DFT results

At the r2SCAN+U level, TiMoF<sub>6</sub> (C2/m) shows a nearest neighbours (Ti–F) of 1.93 Å and a nearest neighbours (Mo–F) of 2.05 Å. At the r2SCAN meta-GGA level, Zr<sub>4</sub>InGe<sub>7</sub> (I-4m2) shows a nearest neighbours (Ge–Ge) of 2.64 Å, a nearest neighbours (In–Ge) of 2.71 Å and a nearest neighbours (Zr–Ge) of 2.77 Å. According to r2SCAN meta-GGA, MgRu<sub>2</sub>Si<sub>2</sub> (I4/mmm) has a nearest neighbours (Ru–Si) of 2.34 Å and a nearest neighbours (Mg–Ru) of 3.09 Å. According to r2SCAN meta-GGA, Ti<sub>3</sub>NiGa<sub>2</sub>C (Fd-3m) has a nearest neighbours (Ti–C) of 2.14 Å and a nearest neighbours (Ni–Ga) of 2.46 Å. According to r2SCAN meta-GGA, La6RhIr2Au (R3) has a nearest neighbours (La–Ir) of 2.88 Å, a nearest neighbours (La–Rh) of 2.90 Å and a nearest neighbours (La–Au) of 3.08 Å. At the r2SCAN+U level, alluaudite NaFe<sub>3</sub>(PO<sub>4</sub>)<sub>3</sub> shows a nearest neighbours (P–O) of 1.51 Å, a nearest neighbours (Fe–O) of 1.92 Å and a nearest neighbours (Na–O) of 2.30 Å. According to r2SCAN meta-GGA, Ce<sub>6</sub>PuMg<sub>2</sub> (C2/m) has a nearest neighbours (Ce–Pu) of 2.45 Å and a nearest neighbours (Mg–Mg) of 3.23 Å. According to r2SCAN+rVV10, C12H16B2CaO6 (P-1) has a nearest neighbours (H–O) of 0.96 Å, a nearest neighbours (H–C) of 1.08 Å, a nearest neighbours (C–C) of 1.39 Å, a nearest neighbours (B–O) of 1.45 Å and a nearest neighbours (Ca–O) of 2.33 Å. According to r2SCAN meta-GGA, Ca<sub>2</sub>Mg<sub>3</sub>Cu<sub>4</sub> (C2/m) has a nearest neighbours (Cu–Cu) of 2.37 Å, a nearest neighbours (Mg–Cu) of 2.64 Å and a nearest neighbours (Ca–Cu) of 2.88 Å. According to r2SCAN+U, La<sub>2</sub>NiInO<sub>6</sub> (P2<sub>1</sub>/c) has a nearest neighbours (Ni–O) of 1.91 Å, a nearest neighbours (In–O) of 2.11 Å and a nearest neighbours (La–O) of 2.37 Å. At the r2SCAN meta-GGA level, La<sub>2</sub>CoIr<sub>3</sub>Si<sub>4</sub> (P-4m2) shows a nearest neighbours (Co–Si) of 2.41 Å, a nearest neighbours (Ir–Si) of 2.41 Å and a nearest neighbours (La–Ir) of 3.22 Å. At the r2SCAN meta-GGA level, Hf<sub>6</sub>MnIn<sub>2</sub> (P-62m) shows a nearest neighbours (Hf–Mn) of 2.64 Å and a nearest neighbours (Hf–In) of 3.06 Å. At the r2SCAN meta-GGA level, Li8CrS6 (P63cm) shows a nearest neighbours (Cr–S) of 2.17 Å and a nearest neighbours (Li–S) of 2.42 Å. At the r2SCAN meta-GGA level, TiRuPdAl (P4mm) shows a nearest neighbours (Ti–Ru) of 2.60 Å and a nearest neighbours (Pd–Al) of 2.63 Å. At the r2SCAN meta-GGA level, PdAuS<sub>2</sub> (R-3m) shows a nearest neighbours (Au–S) of 2.28 Å and a nearest neighbours (Pd–S) of 2.43 Å. At the r2SCAN meta-GGA level, FeCo<sub>2</sub>Ni (I-4m2) shows a nearest neighbours (Co–Co) of 2.48 Å, a nearest neighbours (Fe–Co) of 2.48 Å and a nearest neighbours (Fe–Ni) of 2.48 Å. According to r2SCAN meta-GGA, FeNb<sub>4</sub>Se<sub>8</sub> (P6<sub>3</sub>/mmc) has a nearest neighbours (Fe–Se) of 2.57 Å and a nearest neighbours (Nb–Se) of 2.57 Å. According to r2SCAN+rVV10, CuC5N2H5I (P-1) has a nearest neighbours (C–H) of 1.08 Å, a nearest neighbours (C–N) of 1.33 Å, a nearest neighbours (Cu–N) of 1.99 Å and a nearest neighbours (Cu–I) of 2.59 Å. According to r2SCAN meta-GGA, Ti<sub>2</sub>ZnAl<sub>3</sub> (Cmmm) has a nearest neighbours (Al–Al) of 2.72 Å, a nearest neighbours (Ti–Al) of 2.73 Å and a nearest neighbours (Ti–Zn) of 2.77 Å. At the r2SCAN meta-GGA level, Ni<sub>2</sub>InS<sub>3</sub> (Pc) shows a nearest neighbours (Ni–S) of 2.22 Å and a nearest neighbours (In–S) of 2.46 Å. At the r2SCAN meta-GGA level, MgPt2Zn6 (C2/m) shows a nearest neighbours (Pt–Zn) of 2.68 Å, a nearest neighbours (Zn–Zn) of 2.68 Å and a nearest neighbours (Mg–Pt) of 2.73 Å. At the r2SCAN+rVV10 level, K2CeSnSe4 (P2/m) shows a nearest neighbours (Ce–Se) of 2.84 Å, a nearest neighbours (Sn–Se) of 2.97 Å and a nearest neighbours (K–Se) of 3.25 Å. At the r2SCAN meta-GGA level, HfZrCo<sub>2</sub> (Cmcm) shows a nearest neighbours (Hf–Co) of 2.74 Å and a nearest neighbours (Zr–Co) of 2.74 Å. According to r2SCAN meta-GGA, Ni<sub>5</sub>PtAl<sub>6</sub> (Cmmm) has a nearest neighbours (Ni–Al) of 2.45 Å and a nearest neighbours (Pt–Al) of 2.55 Å. According to r2SCAN+U, NiGa<sub>2</sub>SnO<sub>6</sub> (R3) has a nearest neighbours (Ga–O) of 1.91 Å, a nearest neighbours (Sn–O) of 2.03 Å and a nearest neighbours (Ni–O) of 2.06 Å. According to r2SCAN meta-GGA, Zr<sub>6</sub>RuGe<sub>2</sub> (P-62m) has a nearest neighbours (Zr–Ru) of 2.65 Å and a nearest neighbours (Zr–Ge) of 2.88 Å. At the r2SCAN meta-GGA level, Ca<sub>2</sub>PdAg<sub>3</sub> (Cm) shows a nearest neighbours (Pd–Ag) of 2.67 Å, a nearest neighbours (Ag–Ag) of 2.72 Å, a nearest neighbours (Ca–Pd) of 3.07 Å and a nearest neighbours (Ca–Ag) of 3.10 Å. At the r2SCAN+rVV10 level, Ba<sub>8</sub>RhAs<sub>3</sub>Cl<sub>4</sub> (R-3m) shows a nearest neighbours (Ba–Rh) of 3.11 Å, a nearest neighbours (Ba–As) of 3.20 Å and a nearest neighbours (Ba–Cl) of 3.35 Å. At the r2SCAN+rVV10 level, C<sub>12</sub>H<sub>23</sub>PSe (P-1) shows a nearest neighbours (C–H) of 1.09 Å, a nearest neighbours (C–P) of 1.83 Å and a nearest neighbours (P–Se) of 2.13 Å. According to r2SCAN+rVV10, InGa<sub>2</sub>Sb<sub>3</sub> (Cc) has a nearest neighbours (Ga–Sb) of 2.64 Å and a nearest neighbours (In–Sb) of 2.80 Å. According to r2SCAN meta-GGA, Mg<sub>8</sub>Pt<sub>2</sub>Ga (C2/m) has a nearest neighbours (Mg–Pt) of 2.66 Å and a nearest neighbours (Mg–Ga) of 2.76 Å. According to r2SCAN meta-GGA, Ti3NbZn8 (P3m1) has a nearest neighbours (Zn–Zn) of 2.43 Å, a nearest neighbours (Nb–Zn) of 2.90 Å and a nearest neighbours (Ti–Zn) of 2.90 Å.